We ran PBEsol on HgMg5S4Te2 (space group R3) and found that its hole conductivity effective mass (directional harmonic mean) is 0.827 m0, its isotropic shear modulus μ (Hill approximation) is 14.26 GPa, its VRH-averaged elastic modulus E is 38.75 GPa, its elastic stiffness c11 is 67.95 GPa and its elastic stiffness c12 is 39.54 GPa.

When CdZn$_{2}$SeTe$_{2}$ (space group #119) is calculated with PBEsol, the hole conductivity effective mass (directional harmonic mean) is 0.161 m0, the isotropic shear modulus μ (Hill approximation) is 20.55 GPa, the VRH-averaged elastic modulus E is 54.34 GPa, the elastic stiffness c11 is 84.08 GPa and the elastic stiffness c12 is 26.64 GPa.

We ran r2SCAN on Rb2Cs2OBr2 (space group I4/mmm) (remark: doubtful) and found that its hole conductivity effective mass (directional harmonic mean) is 0.986 m0.

We ran r2SCAN+D3(BJ) on AsTeBr (space group #186) and found that its hole conductivity effective mass (directional harmonic mean) is 0.667 m0.